DFT results

Q: What does HSE06 give for As2I12Mg3 [P2, monoclinic]?
A: The net moment is 0.00 μB per atom.

Task: estimate the r2SCAN+rVV10 result for IrTe3 [Pnnm, orthorhombic].
Answer: net moment 0.00 μB per atom

Q: What does PBEsol give for CuPt2Ra2 [Immm, orthorhombic]?
A: The net moment is 0.00 μB per atom.

Q: What does HSEsol give for Si31C33 [P-43m]?
A: The net moment is 0.00 μB per atom.

Q: What does rev-vdW-DF2 give for BiO2Tl [R3m, rhombohedral]?
A: The net moment is 0.00 μB per atom.

Task: estimate the r2SCAN+rVV10 result for copper(II) telluride [P4/nmm, tetragonal].
Answer: net moment 0.00 μB per atom

Task: estimate the r2SCAN+U result for dicopper trioxide [R-3c, rhombohedral].
Answer: net moment 0.00 μB per atom

Q: What does r2SCAN give for beta-MgPd3 [Pm-3m, cubic]?
A: The net moment is 0.00 μB per atom.

Task: estimate the r2SCAN result for B2CNb2 [P-6m2, hexagonal].
Answer: net moment 0.00 μB per atom

Task: estimate the r2SCAN+rVV10 result for AlKSn5 [P3121, trigonal].
Answer: net moment 0.00 μB per atom

Task: estimate the r2SCAN result for Ga2Li [Cmmm, orthorhombic].
Answer: net moment 0.00 μB per atom

Task: estimate the r2SCAN result for cubic perovskite O3SrTa.
Answer: net moment 0.00 μB per atom

Q: What does r2SCAN give for HfPt6Sc [Fm-3m, cubic]?
A: The net moment is 0.00 μB per atom.

Task: estimate the r2SCAN result for ThAsH [P63/mmc].
Answer: net moment 0.00 μB per atom

Task: estimate the r2SCAN result for Ga6N5O [P3m1, trigonal].
Answer: net moment 0.00 μB per atom

Task: estimate the r2SCAN result for ordered Cu10Ge1.5Si1.5 [R3m, rhombohedral].
Answer: net moment 0.00 μB per atom